Relaxed structures from a DFT study of a Ga vacancy near the interface of pseudomorphic Al0.25Ga0.75N on GaN(0001)

They can include metastable forms and reference structures, such as a clean host or a free molecule. Learned potentials proposed many of the starting structures, and made any amorphous part.

A periodic cell (Al20Ga139N160, charge +1), relaxed in r2SCAN:
319
Lattice="12.7344 0 0 0 11.0283 0 0 0 25.7721" pbc="T T T"
N 3.181 1.838 0.67
N 6.365 1.841 0.714
N 9.547 1.839 0.667
N 12.73 1.84 0.713
N 1.587 4.594 0.714
N 4.775 4.594 0.714
N 7.954 4.594 0.714
N 11.14 4.594 0.712
N 3.181 7.353 0.715
N 6.365 7.352 0.669
N 9.547 7.354 0.712
N 12.729 7.351 0.666
N 1.59 10.108 0.715
N 4.772 10.109 0.717
N 7.957 10.109 0.712
N 11.136 10.109 0.711
Ga 1.595 0.923 1.342
Ga 4.769 0.923 1.345
Ga 7.962 0.923 1.343
Ga 11.134 0.923 1.341
Ga 3.182 3.671 1.343
Ga 9.548 3.67 1.343
Ga 1.584 6.436 1.341
Ga 4.779 6.436 1.344
Ga 7.951 6.436 1.344
Ga 11.144 6.436 1.341
Ga 6.366 9.184 1.345
Ga 12.731 9.185 1.34
Ga 6.365 3.676 1.356
Ga 12.731 3.677 1.354
Ga 3.182 9.19 1.354
Ga 9.548 9.191 1.353
N 1.603 0.924 3.3
N 4.783 0.924 3.303
N 7.967 0.924 3.301
N 11.147 0.924 3.298
N 0.008 3.679 3.306
N 3.194 3.677 3.301
N 6.376 3.679 3.309
N 9.558 3.676 3.3
N 1.598 6.437 3.299
N 4.786 6.436 3.302
N 7.963 6.436 3.3
N 11.15 6.437 3.298
N 0.006 9.191 3.297
N 3.193 9.193 3.307
N 6.375 9.19 3.303
N 9.556 9.193 3.306
Ga 0.008 1.84 3.936
Ga 3.194 1.842 3.944
Ga 6.377 1.842 3.945
Ga 9.558 1.841 3.943
Ga 1.604 4.598 3.937
Ga 4.786 4.598 3.943
Ga 7.968 4.598 3.94
Ga 11.15 4.598 3.936
Ga 0.008 7.355 3.937
Ga 3.194 7.354 3.938
Ga 6.376 7.354 3.946
Ga 9.557 7.354 3.938
Ga 1.6 10.113 3.934
Ga 4.785 10.114 3.94
Ga 7.966 10.115 3.941
Ga 11.151 10.113 3.935
N 0.018 1.841 5.894
N 3.206 1.846 5.903
N 6.388 1.849 5.907
N 9.566 1.844 5.901
N 1.617 4.599 5.896
N 4.801 4.599 5.903
N 7.979 4.6 5.899
N 11.161 4.599 5.894
N 0.018 7.356 5.892
N 3.205 7.356 5.897
N 6.386 7.356 5.905
N 9.565 7.356 5.896
N 1.61 10.114 5.891
N 4.794 10.119 5.9
N 7.974 10.12 5.9
N 11.158 10.116 5.893
Ga 1.612 0.924 6.525
Ga 4.799 0.928 6.54
Ga 7.977 0.929 6.544
Ga 11.159 0.925 6.53
Ga 0.022 3.681 6.525
Ga 3.211 3.684 6.538
Ga 6.394 3.686 6.548
Ga 9.57 3.683 6.533
Ga 1.612 6.439 6.526
Ga 4.795 6.435 6.54
Ga 7.978 6.434 6.54
Ga 11.16 6.438 6.526
Ga 0.018 9.196 6.522
Ga 3.203 9.196 6.528
Ga 6.385 9.196 6.533
Ga 9.566 9.196 6.527
N 1.624 0.926 8.483
N 4.814 0.936 8.505
N 7.984 0.937 8.514
N 11.165 0.929 8.491
N 0.036 3.683 8.486
N 3.23 3.689 8.504
N 6.415 3.694 8.521
N 9.583 3.685 8.492
N 1.62 6.441 8.483
N 4.802 6.431 8.503
N 7.984 6.429 8.502
N 11.166 6.44 8.482
N 0.024 9.198 8.479
N 3.212 9.198 8.489
N 6.391 9.197 8.491
N 9.571 9.199 8.485
Ga 0.031 1.842 9.11
Ga 3.212 1.847 9.122
Ga 9.583 1.859 9.136
Ga 1.63 4.605 9.116
Ga 11.175 4.601 9.115
Ga 0.025 7.359 9.107
Ga 3.21 7.358 9.119
Ga 6.394 7.358 9.127
Ga 9.574 7.359 9.119
Ga 1.615 10.116 9.113
Ga 4.803 10.12 9.122
Ga 7.982 10.118 9.121
Ga 11.166 10.114 9.111
Ga 6.398 1.863 9.152
Ga 4.824 4.6 9.155
Ga 8.016 4.601 9.167
N 0.037 1.837 11.068
N 3.216 1.851 11.081
N 6.405 1.889 11.144
N 9.592 1.86 11.107
N 1.653 4.604 11.076
N 11.2 4.604 11.067
N 0.03 7.358 11.062
N 3.213 7.357 11.08
N 6.392 7.36 11.075
N 9.577 7.36 11.069
N 1.614 10.117 11.072
N 4.803 10.134 11.084
N 7.979 10.126 11.084
N 11.17 10.112 11.069
N 4.86 4.592 11.151
N 8.068 4.598 11.158
Ga 1.625 0.923 11.706
Ga 4.804 0.942 11.717
Ga 7.995 0.931 11.706
Ga 11.184 0.915 11.694
Ga 0.056 3.679 11.682
Ga 3.233 3.683 11.724
Ga 1.616 6.442 11.705
Ga 11.169 6.445 11.69
Ga 4.806 6.452 11.722
Ga 0.024 9.19 11.701
Ga 3.207 9.202 11.694
Ga 6.388 9.196 11.712
Ga 9.575 9.193 11.695
Ga 6.49 3.728 11.783
Ga 7.99 6.45 11.766
Ga 9.666 3.683 11.853
N 0.032 3.667 13.629
N 3.189 9.207 13.646
N 9.566 9.2 13.644
N 1.647 0.936 13.67
N 11.15 0.917 13.659
N 4.771 0.987 13.685
N 8.011 0.971 13.673
N 3.222 3.654 13.689
N 11.162 6.42 13.651
N 1.565 6.454 13.667
N 4.8 6.467 13.686
N 7.9 6.584 13.658
N 0.008 9.138 13.665
N 6.353 9.199 13.676
N 6.547 3.824 13.942
Ga 11.066 4.513 14.15
Al 9.603 1.787 14.241
Ga 0.026 1.838 14.272
Al 3.188 1.852 14.288
Ga 1.589 4.606 14.282
Ga 9.532 7.324 14.252
Al 12.721 7.329 14.26
Ga 3.169 7.372 14.288
Al 6.359 7.382 14.261
Ga 1.589 10.107 14.283
Ga 4.768 10.129 14.29
Ga 7.972 10.095 14.276
Ga 11.158 10.087 14.279
Ga 6.394 1.784 14.354
Ga 4.733 4.662 14.367
N 7.696 4.339 14.544
N 7.687 4.458 15.929
N 9.519 1.84 16.118
N 11.101 4.557 16.149
N 3.153 1.835 16.179
N 12.71 1.867 16.226
N 1.505 4.577 16.235
N 6.316 7.348 16.16
N 12.702 7.343 16.154
N 3.146 7.39 16.243
N 9.522 7.368 16.218
N 1.596 10.087 16.24
N 4.713 10.081 16.244
N 7.971 10.085 16.233
N 11.089 10.084 16.235
N 6.323 1.831 16.272
N 4.704 4.589 16.29
Ga 11.124 0.912 16.833
Al 6.205 3.621 16.844
Ga 9.523 3.654 16.767
Al 12.68 3.669 16.807
Ga 1.55 6.434 16.847
Ga 11.12 6.417 16.806
Ga 7.908 6.482 16.773
Al 3.149 9.185 16.849
Ga 6.34 9.189 16.848
Al 9.531 9.18 16.831
Ga 12.711 9.172 16.844
Ga 1.565 0.912 16.85
Ga 4.712 0.892 16.873
Ga 7.944 0.905 16.853
Ga 3.096 3.659 16.873
Ga 4.73 6.451 16.873
N 9.486 3.64 18.718
N 6.327 3.669 18.708
N 12.685 3.673 18.702
N 7.889 6.418 18.725
N 3.154 9.186 18.736
N 9.521 9.177 18.718
N 1.591 0.932 18.802
N 4.708 0.929 18.816
N 7.965 0.929 18.793
N 11.073 0.936 18.782
N 3.137 3.629 18.817
N 1.527 6.446 18.799
N 11.146 6.437 18.766
N 4.772 6.45 18.813
N 6.342 9.144 18.797
N 12.705 9.145 18.796
Al 3.147 1.829 19.422
Ga 6.337 1.832 19.411
Al 9.518 1.836 19.386
Ga 12.701 1.843 19.401
Ga 1.537 4.588 19.411
Ga 4.736 4.589 19.415
Ga 7.909 4.581 19.395
Ga 11.104 4.586 19.383
Al 6.338 7.341 19.394
Ga 9.523 7.34 19.379
Al 12.701 7.344 19.399
Ga 3.146 7.357 19.421
Ga 1.566 10.1 19.415
Ga 4.741 10.093 19.421
Ga 7.942 10.094 19.409
Ga 11.107 10.099 19.402
N 3.159 1.831 21.303
N 9.527 1.842 21.272
N 7.9 4.57 21.342
N 11.142 4.567 21.338
N 6.352 7.344 21.279
N 12.706 7.346 21.286
N 9.523 7.38 21.336
N 6.345 1.872 21.359
N 12.709 1.873 21.355
N 1.528 4.572 21.362
N 4.784 4.57 21.362
N 3.159 7.385 21.37
N 1.601 10.085 21.367
N 4.723 10.082 21.37
N 7.971 10.087 21.359
N 11.085 10.088 21.354
Ga 1.572 0.918 21.977
Ga 4.747 0.917 21.978
Ga 7.947 0.921 21.968
Ga 11.111 0.921 21.965
Ga 3.155 3.664 21.976
Al 6.343 3.671 21.972
Ga 9.525 3.665 21.969
Al 12.705 3.671 21.968
Ga 1.558 6.433 21.975
Ga 4.762 6.434 21.972
Ga 7.932 6.431 21.969
Ga 11.122 6.43 21.962
Al 3.161 9.186 21.98
Ga 6.349 9.175 21.973
Al 9.53 9.182 21.963
Ga 12.71 9.177 21.971
N 1.611 0.938 23.929
N 4.729 0.937 23.929
N 7.982 0.937 23.921
N 11.092 0.937 23.919
N 3.168 3.635 23.928
N 9.535 3.634 23.92
N 6.354 3.674 23.861
N 12.716 3.674 23.859
N 7.911 6.449 23.92
N 11.162 6.449 23.916
N 1.542 6.451 23.927
N 4.799 6.452 23.924
N 6.355 9.146 23.925
N 12.719 9.147 23.924
N 3.17 9.189 23.869
N 9.537 9.184 23.855
Al 3.171 1.836 24.544
Ga 6.356 1.841 24.536
Al 9.538 1.836 24.541
Ga 12.719 1.841 24.534
Ga 1.572 4.59 24.535
Ga 4.767 4.591 24.535
Ga 7.942 4.59 24.536
Ga 11.132 4.591 24.533
Al 6.356 7.349 24.544
Al 12.72 7.35 24.54
Ga 3.171 7.354 24.536
Ga 9.538 7.354 24.533
Ga 1.581 10.105 24.537
Ga 4.761 10.104 24.538
Ga 7.952 10.104 24.532
Ga 11.124 10.104 24.531

A periodic cell (Al20Ga139N160, charge +3), relaxed in HSE06:
319
Lattice="12.7344 0 0 0 11.0283 0 0 0 25.7721" pbc="T T T"
N 0.001 1.845 0.718
N 3.186 1.843 0.675
N 6.369 1.847 0.718
N 9.551 1.844 0.673
N 1.592 4.598 0.719
N 4.78 4.598 0.719
N 7.958 4.598 0.72
N 11.144 4.598 0.718
N 0.001 7.356 0.675
N 3.186 7.358 0.719
N 6.369 7.355 0.674
N 9.551 7.358 0.719
N 1.595 10.113 0.72
N 4.775 10.115 0.719
N 7.962 10.115 0.718
N 11.142 10.113 0.719
Ga 1.597 0.927 1.341
Ga 4.772 0.928 1.343
Ga 7.965 0.928 1.343
Ga 11.138 0.927 1.341
Ga 3.185 3.676 1.344
Ga 9.551 3.675 1.344
Ga 1.587 6.44 1.341
Ga 4.781 6.44 1.343
Ga 7.955 6.44 1.344
Ga 11.148 6.44 1.341
Ga 0 9.189 1.343
Ga 6.368 9.19 1.339
Ga 0.001 3.68 1.354
Ga 6.368 3.681 1.359
Ga 3.184 9.195 1.353
Ga 9.552 9.195 1.354
N 1.587 0.927 3.3
N 4.77 0.928 3.304
N 7.955 0.928 3.304
N 11.135 0.927 3.3
N 3.178 3.682 3.304
N 6.362 3.682 3.315
N 9.544 3.681 3.304
N 12.728 3.682 3.307
N 1.583 6.44 3.299
N 4.771 6.439 3.303
N 7.953 6.439 3.303
N 11.139 6.439 3.298
N 3.178 9.197 3.306
N 6.363 9.195 3.297
N 9.546 9.197 3.307
N 12.728 9.194 3.3
Ga 3.176 1.844 3.929
Ga 6.363 1.843 3.934
Ga 9.547 1.844 3.932
Ga 12.727 1.844 3.931
Ga 1.583 4.603 3.928
Ga 4.768 4.601 3.932
Ga 7.954 4.602 3.933
Ga 11.137 4.603 3.928
Ga 3.175 7.358 3.925
Ga 6.362 7.36 3.927
Ga 9.548 7.358 3.927
Ga 12.727 7.359 3.932
Ga 1.584 10.116 3.927
Ga 4.77 10.115 3.924
Ga 7.954 10.115 3.926
Ga 11.138 10.117 3.929
N 3.169 1.845 5.894
N 6.358 1.847 5.91
N 9.542 1.846 5.896
N 12.72 1.848 5.897
N 1.574 4.603 5.894
N 4.763 4.601 5.907
N 7.947 4.602 5.907
N 11.13 4.603 5.893
N 3.168 7.36 5.889
N 6.356 7.363 5.889
N 9.544 7.36 5.89
N 12.72 7.359 5.895
N 1.578 10.117 5.89
N 4.764 10.116 5.888
N 7.95 10.117 5.891
N 11.133 10.12 5.893
Ga 1.575 0.925 6.512
Ga 4.757 0.922 6.504
Ga 7.957 0.921 6.511
Ga 11.132 0.926 6.52
Ga 3.16 3.682 6.505
Ga 6.356 3.685 6.518
Ga 9.546 3.682 6.511
Ga 12.716 3.685 6.521
Ga 1.576 6.442 6.513
Ga 11.131 6.438 6.52
Ga 4.761 6.451 6.501
Ga 7.95 6.451 6.503
Ga 3.168 9.199 6.509
Ga 6.356 9.201 6.509
Ga 9.543 9.198 6.512
Ga 12.721 9.197 6.514
N 1.571 0.929 8.48
N 4.751 0.922 8.479
N 7.957 0.921 8.49
N 11.122 0.932 8.493
N 3.148 3.682 8.48
N 6.349 3.688 8.542
N 9.538 3.682 8.486
N 12.703 3.687 8.498
N 1.57 6.441 8.482
N 11.124 6.431 8.491
N 4.753 6.456 8.472
N 7.945 6.458 8.469
N 3.163 9.202 8.479
N 6.352 9.204 8.475
N 9.54 9.199 8.479
N 12.716 9.197 8.48
Ga 6.353 1.803 9.05
Ga 4.713 4.63 9.043
Ga 3.157 1.842 9.092
Ga 12.717 1.846 9.106
Ga 9.54 1.852 9.116
Ga 1.556 4.609 9.103
Ga 7.98 4.64 9.059
Ga 11.116 4.603 9.128
Ga 3.154 7.368 9.094
Ga 6.352 7.368 9.094
Ga 9.541 7.365 9.108
Ga 12.712 7.361 9.102
Ga 1.569 10.119 9.097
Ga 4.758 10.108 9.095
Ga 7.949 10.104 9.1
Ga 11.129 10.118 9.103
N 6.339 7.366 11.047
N 3.164 1.849 11.065
N 6.355 1.831 11.086
N 12.717 1.848 11.077
N 9.527 1.868 11.111
N 1.554 4.604 11.08
N 4.726 4.618 11.076
N 7.941 4.636 11.074
N 11.072 4.588 11.132
N 3.155 7.36 11.066
N 9.537 7.357 11.061
N 12.708 7.356 11.07
N 1.569 10.123 11.066
N 4.76 10.123 11.067
N 7.942 10.111 11.072
N 11.13 10.126 11.07
Ga 6.345 3.698 11.24
Ga 1.569 0.926 11.696
Ga 4.74 0.922 11.673
Ga 7.961 0.903 11.684
Ga 11.134 0.926 11.697
Ga 3.135 3.676 11.673
Ga 9.465 3.694 11.737
Ga 12.691 3.68 11.694
Ga 1.561 6.447 11.693
Ga 11.115 6.447 11.708
Ga 4.758 6.475 11.668
Ga 3.158 9.204 11.666
Ga 6.349 9.192 11.694
Ga 9.547 9.189 11.686
Ga 12.717 9.195 11.692
Ga 7.934 6.485 11.765
N 4.784 6.489 13.647
N 7.912 6.593 13.636
N 3.156 9.214 13.626
N 9.585 9.207 13.641
N 8.004 0.897 13.663
N 11.12 0.95 13.666
N 1.619 0.957 13.667
N 4.735 0.964 13.652
N 3.158 3.651 13.654
N 12.667 3.68 13.656
N 1.546 6.456 13.667
N 11.158 6.45 13.681
N 0.002 9.161 13.662
N 6.328 9.188 13.669
N 9.37 3.655 13.886
Ga 9.508 7.338 14.245
Al 6.396 7.357 14.239
Al 9.566 1.722 14.324
Al 3.167 1.847 14.28
Ga 12.733 1.845 14.297
Ga 1.51 4.613 14.284
Ga 11.133 4.647 14.349
Ga 3.132 7.408 14.279
Al 12.719 7.365 14.271
Ga 7.978 10.018 14.274
Ga 1.573 10.128 14.284
Ga 4.736 10.08 14.278
Ga 11.159 10.105 14.281
Ga 6.384 1.483 14.377
Ga 4.462 4.801 14.361
N 8.145 3.898 14.509
N 8.087 4.095 15.755
N 3.196 1.839 16.164
N 6.369 1.806 16.227
N 9.6 1.757 16.19
N 0.023 1.875 16.249
N 1.594 4.578 16.233
N 4.84 4.576 16.189
N 0.017 7.347 16.166
N 3.198 7.382 16.232
N 6.361 7.362 16.155
N 9.593 7.401 16.23
N 1.635 10.091 16.237
N 4.734 10.091 16.231
N 8.002 10.069 16.236
N 11.152 10.083 16.237
N 11.235 4.588 16.272
Al 6.348 3.603 16.748
Ga 9.719 3.574 16.85
Al 9.601 9.219 16.849
Ga 1.609 0.913 16.863
Ga 4.731 0.897 16.883
Ga 8.012 0.878 16.891
Ga 11.201 0.882 16.881
Ga 3.179 3.645 16.87
Al 0.053 3.668 16.87
Ga 1.596 6.438 16.86
Ga 11.184 6.449 16.88
Ga 4.793 6.463 16.873
Ga 7.973 6.778 16.919
Ga 0.027 9.171 16.862
Al 3.18 9.185 16.856
Ga 6.35 9.225 16.859
N 6.415 3.684 18.622
N 0.028 3.673 18.745
N 3.2 9.188 18.736
N 9.567 9.189 18.732
N 1.646 0.937 18.806
N 4.761 0.94 18.807
N 8.009 0.93 18.809
N 11.136 0.933 18.816
N 3.214 3.639 18.797
N 9.569 3.636 18.762
N 1.578 6.449 18.803
N 4.824 6.448 18.796
N 7.943 6.453 18.777
N 11.195 6.453 18.814
N 0.019 9.15 18.808
N 6.379 9.152 18.798
Ga 0.025 1.843 19.438
Al 3.198 1.837 19.429
Al 9.575 1.828 19.422
Ga 6.389 1.85 19.406
Ga 1.608 4.595 19.434
Ga 4.816 4.587 19.402
Ga 7.976 4.581 19.394
Ga 11.18 4.593 19.426
Al 0.024 7.355 19.43
Ga 3.192 7.362 19.43
Al 6.364 7.358 19.431
Ga 9.594 7.37 19.443
Ga 1.614 10.105 19.431
Ga 4.777 10.102 19.436
Ga 7.982 10.095 19.436
Ga 11.159 10.101 19.437
N 3.198 1.841 21.302
N 9.565 1.843 21.294
N 6.382 1.886 21.346
N 4.832 4.574 21.343
N 7.94 4.578 21.332
N 0.015 7.352 21.305
N 6.382 7.353 21.297
N 0.016 1.875 21.376
N 1.578 4.577 21.372
N 11.187 4.575 21.364
N 3.2 7.389 21.37
N 9.561 7.39 21.371
N 1.638 10.091 21.373
N 4.758 10.093 21.373
N 8.003 10.092 21.371
N 11.122 10.09 21.375
Ga 1.614 0.924 21.993
Ga 4.782 0.929 21.984
Ga 7.979 0.929 21.982
Ga 11.148 0.925 21.99
Al 0.015 3.676 21.988
Ga 3.203 3.668 21.985
Al 6.384 3.679 21.979
Ga 9.563 3.669 21.983
Ga 1.598 6.439 21.993
Ga 4.796 6.435 21.984
Ga 7.963 6.436 21.985
Ga 11.167 6.437 21.991
Ga 0.014 9.182 21.993
Al 3.196 9.191 21.991
Ga 6.379 9.184 21.993
Al 9.562 9.194 21.994
N 1.635 0.942 23.937
N 4.752 0.944 23.929
N 7.999 0.943 23.927
N 11.114 0.943 23.933
N 3.196 3.641 23.929
N 9.556 3.641 23.927
N 0.008 3.68 23.871
N 6.378 3.681 23.862
N 1.566 6.456 23.936
N 4.818 6.453 23.928
N 7.932 6.452 23.927
N 11.183 6.455 23.933
N 0.007 9.154 23.936
N 3.192 9.193 23.873
N 6.375 9.152 23.935
N 9.557 9.192 23.874
Ga 0.007 1.847 24.544
Ga 6.375 1.849 24.543
Ga 1.596 4.595 24.543
Ga 4.79 4.595 24.544
Ga 7.961 4.595 24.546
Ga 11.154 4.595 24.544
Ga 3.192 7.36 24.544
Ga 9.557 7.36 24.544
Ga 1.604 10.11 24.546
Ga 4.778 10.111 24.543
Ga 7.97 10.111 24.544
Ga 11.145 10.11 24.545
Al 3.193 1.842 24.551
Al 9.556 1.842 24.55
Al 0.007 7.356 24.553
Al 6.374 7.353 24.551

A periodic cell (Al20Ga139N160, charge +3), relaxed in HSE06:
319
Lattice="12.7344 0 0 0 11.0283 0 0 0 25.7721" pbc="T T T"
N 0.001 1.846 0.719
N 3.186 1.845 0.675
N 6.369 1.848 0.721
N 9.55 1.845 0.675
N 1.592 4.6 0.719
N 4.78 4.6 0.719
N 7.957 4.6 0.721
N 11.144 4.6 0.718
N 0 7.358 0.675
N 3.186 7.36 0.72
N 6.368 7.357 0.674
N 9.55 7.36 0.719
N 1.595 10.114 0.72
N 4.775 10.116 0.72
N 7.961 10.116 0.718
N 11.141 10.114 0.718
Ga 1.598 0.928 1.341
Ga 4.772 0.928 1.344
Ga 7.964 0.928 1.344
Ga 11.138 0.927 1.341
Ga 3.186 3.677 1.343
Ga 9.551 3.676 1.344
Ga 1.587 6.442 1.341
Ga 4.781 6.441 1.344
Ga 7.954 6.441 1.345
Ga 11.148 6.442 1.341
Ga 0 9.19 1.342
Ga 6.368 9.19 1.341
Ga 0.001 3.682 1.353
Ga 6.368 3.682 1.359
Ga 3.185 9.196 1.355
Ga 9.551 9.196 1.354
N 1.593 0.92 3.298
N 4.774 0.92 3.304
N 7.958 0.919 3.304
N 11.14 0.918 3.298
N 3.185 3.675 3.304
N 6.366 3.676 3.316
N 9.549 3.674 3.303
N 12.733 3.676 3.305
N 1.588 6.435 3.3
N 4.776 6.433 3.305
N 7.956 6.433 3.304
N 11.143 6.435 3.298
N 3.183 9.19 3.308
N 6.366 9.187 3.3
N 9.549 9.189 3.307
N 12.732 9.188 3.3
Ga 3.181 1.837 3.929
Ga 6.367 1.836 3.933
Ga 9.552 1.836 3.929
Ga 12.733 1.836 3.926
Ga 1.59 4.596 3.926
Ga 4.774 4.595 3.934
Ga 7.959 4.595 3.933
Ga 11.142 4.597 3.927
Ga 3.18 7.351 3.928
Ga 6.366 7.352 3.932
Ga 9.551 7.351 3.928
Ga 12.732 7.352 3.932
Ga 1.588 10.109 3.927
Ga 4.776 10.107 3.928
Ga 7.958 10.105 3.929
Ga 11.142 10.108 3.929
N 3.179 1.831 5.893
N 6.365 1.832 5.907
N 9.551 1.829 5.89
N 12.731 1.831 5.888
N 1.588 4.59 5.889
N 4.775 4.59 5.91
N 7.956 4.588 5.907
N 11.142 4.592 5.889
N 3.179 7.346 5.894
N 6.365 7.347 5.897
N 9.548 7.344 5.892
N 12.728 7.345 5.895
N 1.586 10.103 5.891
N 4.774 10.099 5.894
N 7.957 10.096 5.896
N 11.138 10.1 5.893
Ga 1.583 0.911 6.511
Ga 4.765 0.907 6.503
Ga 7.965 0.904 6.504
Ga 11.143 0.908 6.513
Ga 3.172 3.668 6.504
Ga 6.367 3.67 6.517
Ga 9.559 3.665 6.503
Ga 12.73 3.668 6.511
Ga 1.584 6.427 6.513
Ga 4.771 6.437 6.51
Ga 7.959 6.433 6.51
Ga 11.137 6.427 6.52
Ga 3.175 9.185 6.511
Ga 6.365 9.182 6.518
Ga 9.551 9.178 6.521
Ga 12.729 9.183 6.515
N 1.585 0.909 8.478
N 4.762 0.898 8.478
N 7.965 0.893 8.475
N 11.141 0.9 8.477
N 3.169 3.663 8.479
N 6.366 3.663 8.541
N 9.562 3.656 8.469
N 12.73 3.662 8.478
N 1.582 6.423 8.481
N 4.77 6.438 8.489
N 7.955 6.427 8.486
N 11.129 6.423 8.49
N 3.173 9.182 8.482
N 6.363 9.171 8.494
N 9.548 9.165 8.497
N 12.728 9.178 8.481
Ga 6.367 1.777 9.043
Ga 4.734 4.606 9.049
Ga 3.169 1.823 9.091
Ga 9.559 1.821 9.097
Ga 12.726 1.824 9.102
Ga 1.574 4.587 9.098
Ga 8.007 4.598 9.058
Ga 11.146 4.583 9.108
Ga 3.163 7.349 9.096
Ga 6.37 7.338 9.114
Ga 9.544 7.332 9.127
Ga 12.722 7.343 9.102
Ga 1.577 10.102 9.099
Ga 4.766 10.087 9.096
Ga 7.962 10.085 9.102
Ga 11.14 10.095 9.108
N 9.55 1.811 11.049
N 3.18 1.828 11.065
N 6.367 1.795 11.076
N 12.725 1.82 11.07
N 1.591 4.586 11.068
N 4.76 4.596 11.085
N 7.985 4.566 11.073
N 11.138 4.583 11.061
N 3.17 7.343 11.069
N 6.375 7.321 11.112
N 9.508 7.299 11.13
N 12.717 7.338 11.069
N 1.577 10.103 11.068
N 4.774 10.093 11.073
N 7.954 10.085 11.076
N 11.13 10.081 11.077
Ga 6.374 3.657 11.239
Ga 1.577 0.909 11.695
Ga 4.753 0.9 11.67
Ga 7.99 0.893 11.672
Ga 11.136 0.896 11.702
Ga 3.161 3.657 11.673
Ga 12.722 3.661 11.683
Ga 1.571 6.424 11.688
Ga 4.755 6.447 11.682
Ga 7.931 6.356 11.736
Ga 11.138 6.404 11.707
Ga 3.164 9.188 11.67
Ga 6.366 9.179 11.691
Ga 9.545 9.155 11.692
Ga 12.725 9.172 11.699
Ga 9.581 3.631 11.765
N 9.654 3.556 13.636
N 0.021 3.664 13.637
N 3.164 9.214 13.63
N 1.631 0.945 13.664
N 8.016 0.902 13.651
N 11.121 0.878 13.67
N 4.748 0.95 13.652
N 3.201 3.644 13.651
N 1.552 6.447 13.663
N 11.164 6.427 13.68
N 4.768 6.497 13.663
N 0.002 9.137 13.668
N 9.536 9.119 13.655
N 6.363 9.163 13.668
N 7.842 6.294 13.885
Al 9.588 1.858 14.24
Ga 11.108 4.549 14.244
Al 3.172 1.844 14.277
Ga 12.722 1.832 14.267
Ga 1.54 4.603 14.279
Ga 9.597 7.312 14.348
Al 12.722 7.343 14.272
Ga 3.107 7.413 14.289
Al 6.27 7.42 14.324
Ga 1.567 10.126 14.282
Ga 4.739 10.086 14.284
Ga 7.993 10.054 14.295
Ga 11.146 10.076 14.279
Ga 6.399 1.492 14.363
Ga 4.48 4.796 14.38
N 7.441 5.109 14.509
N 7.581 4.964 15.754
N 9.561 1.834 16.157
N 0.003 1.892 16.234
N 3.18 1.868 16.162
N 6.381 1.915 16.194
N 1.574 4.606 16.231
N 4.752 4.626 16.229
N 11.208 4.606 16.229
N 0.001 7.362 16.167
N 3.17 7.423 16.237
N 6.316 7.447 16.189
N 1.616 10.112 16.236
N 4.732 10.143 16.232
N 7.99 10.123 16.245
N 11.122 10.094 16.237
N 9.583 7.433 16.271
Al 0.046 3.69 16.845
Al 6.292 3.706 16.753
Ga 1.592 0.934 16.855
Ga 7.998 0.941 16.879
Ga 11.182 0.893 16.853
Ga 4.731 0.953 16.872
Ga 9.859 3.518 16.922
Ga 3.143 3.672 16.883
Ga 1.579 6.462 16.866
Ga 4.755 6.513 16.895
Ga 11.172 6.458 16.88
Ga 7.947 6.634 16.851
Ga 0.008 9.187 16.859
Al 3.169 9.226 16.857
Al 9.569 9.236 16.87
Ga 6.347 9.265 16.881
N 6.395 3.722 18.626
N 0.008 3.697 18.729
N 3.19 9.218 18.737
N 9.55 9.218 18.745
N 1.631 0.961 18.8
N 4.753 0.974 18.797
N 7.993 0.966 18.801
N 11.115 0.958 18.797
N 3.193 3.661 18.808
N 9.558 3.66 18.778
N 1.564 6.473 18.807
N 4.806 6.48 18.812
N 7.926 6.475 18.763
N 11.181 6.473 18.814
N 0.004 9.173 18.805
N 6.367 9.188 18.812
Al 9.557 1.84 19.433
Ga 0.009 1.865 19.427
Al 3.184 1.86 19.428
Ga 6.376 1.886 19.405
Ga 1.59 4.617 19.436
Ga 4.793 4.617 19.409
Ga 7.953 4.623 19.396
Ga 11.18 4.627 19.443
Al 0.009 7.378 19.43
Ga 3.177 7.392 19.438
Al 6.364 7.384 19.423
Ga 9.562 7.388 19.427
Ga 1.6 10.128 19.428
Ga 4.767 10.134 19.437
Ga 7.968 10.127 19.439
Ga 11.145 10.123 19.434
N 3.188 1.856 21.301
N 6.373 1.906 21.346
N 9.556 1.858 21.298
N 4.821 4.592 21.348
N 7.932 4.594 21.334
N 0.004 7.369 21.306
N 6.375 7.371 21.294
N 0.004 1.893 21.369
N 1.565 4.594 21.373
N 11.178 4.592 21.372
N 3.188 7.409 21.375
N 9.551 7.406 21.364
N 1.628 10.109 21.371
N 4.747 10.114 21.373
N 7.993 10.114 21.374
N 11.114 10.109 21.373
Ga 1.604 0.94 21.991
Ga 4.774 0.948 21.986
Ga 7.967 0.946 21.987
Ga 11.141 0.94 21.992
Al 0.007 3.69 21.992
Ga 3.192 3.684 21.985
Al 6.374 3.697 21.981
Ga 9.553 3.685 21.986
Ga 1.588 6.456 21.994
Ga 4.789 6.455 21.983
Ga 7.954 6.455 21.985
Ga 11.154 6.458 21.991
Ga 0.005 9.199 21.992
Al 3.186 9.21 21.992
Ga 6.37 9.2 21.991
Al 9.553 9.209 21.989
N 1.63 0.952 23.935
N 4.748 0.954 23.93
N 7.993 0.954 23.93
N 11.11 0.952 23.934
N 0.003 3.688 23.873
N 3.19 3.651 23.929
N 6.373 3.69 23.863
N 9.55 3.65 23.928
N 1.561 6.465 23.937
N 4.813 6.463 23.928
N 7.927 6.462 23.927
N 11.178 6.465 23.933
N 0.002 9.164 23.936
N 3.187 9.204 23.874
N 6.369 9.162 23.934
N 9.552 9.201 23.871
Ga 0.003 1.855 24.545
Ga 6.37 1.858 24.546
Ga 1.592 4.604 24.544
Ga 4.785 4.605 24.544
Ga 7.956 4.604 24.546
Ga 11.149 4.604 24.544
Ga 3.188 7.37 24.544
Ga 9.552 7.369 24.544
Ga 1.599 10.119 24.546
Ga 4.774 10.12 24.544
Ga 7.966 10.119 24.543
Ga 11.14 10.118 24.544
Al 3.188 1.851 24.551
Al 9.552 1.85 24.552
Al 0.002 7.364 24.553
Al 6.369 7.362 24.551
